| crystal | space group | system | method | calculated band gap E_g [eV] |
|---|---|---|---|---|
| intermetallic Pd4Ag3Ga(100) surface | No. 139 | slab thickness = 10.4 Å | HSEsol | 0.0 |
| strontium mercury germanide (Sr3Hg2Ge2) | No. 71 | - | HSE06 hybrid DFT | 0.0 |
| La5PAs4 | Immm | (010) surface, 6.1 Å film | HISS | 0.6 |
| ordered Sr2SnSb1.5P0.5 | No. 8 | - | DFT-LDA | 0.0 |